* coincidence interface of Cu(111) with C-terminated 3C-SiC(-1-1-1), domain-matched at 13:9 surface unit cells, 13.9° twist, SiC carrying strains of -1.4% and -1.4%: r2SCAN meta-GGA (remark: an idealized interface) smallest cross-interface Cu-C distance 1.98 Å, smallest cross-interface Cu-Si distance 2.51 Å